DFT (r2SCAN) run on TaFePt2 (P4/mmm) finished: computed energy gap including spin-orbit interaction = 0.00 eV
DFT (r2SCAN) run on PtLaRa2O6 (Fm-3m) finished: computed energy gap including spin-orbit interaction = 0.00 eV
DFT (r2SCAN) run on SnAl3RuNi4La6 (P-6m2) finished: computed energy gap including spin-orbit interaction = 0.00 eV
DFT (r2SCAN) run on TaCr3Cu2S8 (Pmma) finished: computed energy gap including spin-orbit interaction = 0.00 eV